First-principles data

With PBEsol on HSE06 geometries, we obtain for the vacancy-vacancy pair (V_N–V_B) in c-BN (charge +1, spin 1/2, about Cs symmetry, nucleus: B with 4 N at 1.52 to 1.59 Å, 1.52 Å from the atom with the most spin) an isotropic component of the boron-11 hyperfine interaction of -11.5 MHz, a ¹¹B anisotropic hyperfine constant b (A∥ = a + 2b) of 1.89 MHz, a ¹¹B nuclear quadrupole coupling eQV_zz/h of 0.45 MHz and a Voronoi spin population of the atom of -0.002 electrons.